Calculated properties

gaseous RhCp(CO)(OH2), name: aqua(carbonyl)(cyclopentadienyl)rhodium by ωB97M-V//ωB97X-D3(BJ) → Rh 4d contribution to the orbital occupied by the extra electron in the fragmented anion 45 %, C 2p contribution to the orbital occupied by the extra electron in the fragmented anion 28 %, Rh 5s contribution to the orbital occupied by the extra electron in the fragmented anion 17 %, r.m.s. radius of the captured electron's orbital in the anion after dissociation 1.9 Å